Calculated properties

Task: estimate the r2SCAN+rVV10 result for HfI$_4$ on mono-Cl-terminated Si(100)-(2×1), both dimer atoms carrying one Cl each (coverage 0.85 per nm², intact) (remark: at best metastable, as a reacted form is lower in r2SCAN+rVV10).
Answer: E$_{def}$,surf 0.00 eV, adsorbate contribution to the deformation energy 0.00 eV, adsorbate-surface interaction energy relative to the deformed fragments -0.43 eV, nonlocal dispersion contribution to the adsorption energy -0.34 eV, zero-point vibrational energy difference upon adsorption 0.00 eV and highest adsorbate harmonic frequency 219 cm⁻¹

Task: estimate the rev-vdW-DF2 on r2SCAN+rVV10 geometries result for one H2O molecule in organosilicate glass (SiCOH) with CH3/Si = 1/3 (Si$_{30}$C$_{10}$O$_{55}$H$_{30}$ model) (at one cell's lowest site, centred 2.59 Å from the nearest atom of the undisturbed glass, closest contact H to O 2.01 Å) (remark: not checked against measurements; the glass is a bond-switching model).
Answer: E(host + dissolved gas) − E(host) − E(free gas) -0.50 eV